formula & space group & system & functional & remark & result \\
\hline
gas-phase protolysis Sc(MeCp)3 + CH3OH → Sc(CH3O)(MeCp)2 + MeCpH & - & MeCpH: 1-methylcyclopentadiene & PBE0-D3(BJ)//ωB97X-D3(BJ) & the same calculation in ωB97M-V missed its lab check on activation energies & activation enthalpy at 298 K (from separated reactants, singlet path) -36.4 kJ/mol \\
reaction Ni(tmeda)Cl* + Al(CH3)3Cl* → Ni(tmeda)(CH3)Cl* + Al(CH3)2Cl* on Al-terminated Ni2Al3(10-11) & - & tmeda: tetramethylethylenediamine & harmonic transition-state theory on RPBE//rev-vdW-DF2 & a bond is so stretched that an adsorbate may be little more than its pieces & log10 of the backward rate constant in s⁻¹ (300 °C, per site at unit coverages) 3.1 \\
amorphous In-Ga oxide (In:Ga = 1:5) & - & O atom (bonded to 1 In and 2 Ga; to 1 In and 1 Ga without the defect; 2.79 Å from the defect) at an O vacancy (charge +2; the missing O was bonded to 4 Ga; nearest metals Ga at 2.2 Å, Ga at 2.3 Å, Ga at 3.1 Å, Ga at 3.1 Å and Ga at 3.1 Å) & r²SCAN & such values missed their lab check; a learned potential made the glass; includes a lasting rearrangement of the glass & quadrupole coupling C_Q of ¹⁷O 6.63 MHz; field-gradient asymmetry η 0.29 \\
amorphous Ga-Zn-O with Ga:Zn = 1:2 & - & Ga atom (bonded to 4 O; 3.84 Å from the defect) at an O vacancy with one H 2.8 Å away (charge -1; as H on metal; the missing O was bonded to 3 Ga; the metals nearest to the vacant site are Ga at 1.5 Å, Ga at 1.6 Å, Ga at 2.5 Å, Zn at 3.3 Å and Zn at 3.7 Å) & r²SCAN & such values missed their lab check; a learned potential made the glass; metals trap two of the electrons, and in HSE06 such forms are almost never as stable as charge +1 & quadrupole coupling C_Q of ⁷¹Ga 23.1 MHz; field-gradient asymmetry η 0.76 \\
non-crystalline In–Ga–Zn oxide with [In]:[Ga]:[Zn] = 1:3:2 & - & O atom (neighbours Ga at 1.86 Å (which has 4 O), Ga at 2.04 Å (5 O), Zn at 2.14 Å (5 O), In at 2.41 Å (6 O); 2.33 Å from the defect) at an O vacancy (charge +2; the missing O was bonded to 2 Ga and 1 Zn; nearest metals Ga at 2.0 Å, Zn at 2.2 Å, Ga at 2.2 Å, Ga at 2.9 Å and Ga at 2.9 Å), 1 eV broadening, energy scale calibrated to ZnO's measured peak & r²SCAN with a full core hole & not checked against measurements; a learned potential made the glass & peak cross-section of the O K-edge absorption (1st of 2 peaks) 1.25 Mb; peak cross-section of the O K-edge absorption (2nd of 2 peaks) 0.72 Mb \\
O-deficient site (V_O) with added H close to the a-La$_{2}$O$_{3}$/a-SiO$_{2}$ interface & - & 2.4 Å into the amorphous La2O3 from interface 1 & r²SCAN & one site in one model; shallow levels aren't counted; the passivant doesn't stay bonded at the defect; includes a wider rearrangement of the stack; its depth differs with its charge & stable charge with the Fermi level at the VBM of amorphous La2O3 3 e; stable charge with the Fermi level at the CBM of amorphous La2O3 -1 e \\
anatase titania & I4$_{1}$/amd & N-N pair (N$_\text{O}$–N$_\text{O}$), charge +1, spin 1/2, about Cs symmetry, nucleus: Ti with 5 O at 1.93 to 2.01 Å and 1 N at 2.05 Å, 2.05 Å from the atom with the most spin & HSE & not checked against measurements; this charge is never the stable one & quadrupole coupling eQVzz/h of ⁴⁷Ti 15.2 MHz; field-gradient asymmetry η 0.80 \\
SiH$_{4}$ on CoSi$_{2}$(111), Si termination, precovered with 2.7 (Cp) per nm² & - & 1.49 nm² cell & rev-vdW-DF2 & the search may have missed a lower arrangement of the layer & net Bader charge on the adsorbate 0.00 e; work function change on adsorption -0.01 eV; highest harmonic wavenumber of the adsorbate 2180 cm-1 \\
vanadium aluminum carbide & P6$_{3}$/mmc & substitutional Na on the vanadium site (Na$_\text{V}$) & optB86b-vdW on r²SCAN geometries & not checked against measurements & solution energy (against bulk Na and bulk V) 4.06 eV \\
W(NtBu)2(NMe2)2 adsorbed on bare AlN(10-10) & - & coverage 0.59 per nm², intact & r²SCAN+rVV10 & at best metastable, as a reacted form is lower in r2SCAN+rVV10 & shortest bond from adsorbate W to surface N 2.14 Å; shortest bond from adsorbate N to surface Al 1.92 Å; largest change in W-N bond length on adsorption 0.288 Å; largest change in C-N bond length on adsorption 0.036 Å; largest change in C-H bond length on adsorption 0.010 Å \\
the aqueous cleavage of the Ti-O bond of Ti(OH)3-OSi(OH)3 (a cluster model of a silicate of Ti) by HF with H3O⁺ & - & 3 further explicit waters, etchant at 1 mol/L, its parts already together, a path on which the metal first binds the new group & ωB97M-V/C-PCM//B3LYP-D4 & this method missed its lab check; a structure keeps a stray imaginary mode; includes the metal's uptake of water; the metal may hold too few waters; forms with a further bridge, which can be much lower, were left out & Gibbs energy of the second transition state relative to the separated reactants (H transfer, 25 °C) -48.6 kJ/mol \\
one-electron reduction of aqueous [VOF$_{2}$(OH)(H$_{2}$O)]⁻, with uptake of H$_{2}$O and one H⁺, to [VF$_{2}$(OH)$_{2}$(H$_{2}$O)$_{2}$]⁻ & - & - & PBE0-D3(BJ)/SMD//B3LYP-D4 with no outer waters & the same calculation in ωB97M-V/SMD missed its lab check; the method's mean absolute error on like measurements is 0.38 V & standard reduction potential vs SHE -0.05 V \\